DFT results

Task: estimate the LDA result for Cu$_{2}$ZnSnO$_{4}$ in P4mm (external pressure of 1.5 GPa).
Answer: DOS near E$_{F}$ (about ±0.2 eV) 0.306 states/eV per atom

Task: estimate the GGA-PBEsol result for β-LiAl in Fd-3m.
Answer: DOS near E$_{F}$ (about ±0.2 eV) 0.176 states/eV per atom and mean magnitude of the group velocity on the Fermi surface 5.779 10⁵ m/s

Task: estimate the RPBE result for NdRu3Si2 in P6/mmm.
Answer: DOS near E$_{F}$ (about ±0.2 eV) 0.926 states/eV per atom

Task: estimate the GGA-PBEsol result for PdAuSn$_{8}$ in C222 (biaxially strained by +1.5% in the (001) plane) (remark: doubtful).
Answer: DOS near E$_{F}$ (about ±0.2 eV) 0.441 states/eV per atom and E$_{strain}$ 2.998 meV/atom

Q: What does GGA-PBE give for rock-salt TaC in Fm-3m (-1% uniaxial strain along [111])?
A: The DOS near E$_{F}$ (about ±0.2 eV) is 0.321 states/eV per atom, the mean magnitude of the group velocity on the Fermi surface is 9.406 10⁵ m/s, the E$_{strain}$ is 1.526 meV/atom and the applied uniaxial stress (σ > 0 for tension) is -4.179 GPa.

Q: What does GGA-PBE give for TaZrN in P4/nmm (on the lattice of TaMoN)?
A: The DOS near E$_{F}$ (about ±0.2 eV) is 0.629 states/eV per atom.

Q: What does LDA give for CdSnSe2 in P3m1 (on the lattice of CdZnSe2)?
A: The DOS near E$_{F}$ (about ±0.2 eV) is 0.238 states/eV per atom and the mean magnitude of the group velocity on the Fermi surface is 5.701 10⁵ m/s.

Task: estimate the rev-vdW-DF2 result for rock-salt VC in Fm-3m.
Answer: DOS near E$_{F}$ (about ±0.2 eV) 0.570 states/eV per atom and mean magnitude of the group velocity on the Fermi surface 4.641 10⁵ m/s

Task: estimate the GFN1-xTB (tight binding) result for Si7C in P-43m (+1.8% shear strain between [110] and [001]).
Answer: DOS near E$_{F}$ (about ±0.2 eV) 0.146 states/eV per atom, E$_{strain}$ 1.276 meV/atom and shear stress component 1.181 GPa

Task: estimate the GGA-PBEsol result for NbMoN$_{2}$ in P$\bar{6}$m2.
Answer: DOS near E$_{F}$ (about ±0.2 eV) 0.403 states/eV per atom

Q: What does GGA-PBEsol give for TaTiSiGe in Pmm2?
A: The DOS near E$_{F}$ (about ±0.2 eV) is 0.476 states/eV per atom.

Q: What does GGA-PBEsol give for CuAl$_{3}$ in P4/mmm?
A: The DOS near E$_{F}$ (about ±0.2 eV) is 0.294 states/eV per atom, the mean magnitude of the group velocity on the Fermi surface is 10.37 10⁵ m/s, the Voigt–Reuss–Hill shear modulus is 53.07 GPa, the Hill Young's modulus E$_{H}$ is 135.1 GPa, the energy relative to the C2/m phase is -48.11 meV/atom and the isotropic Poisson ratio (VRH) is 0.273.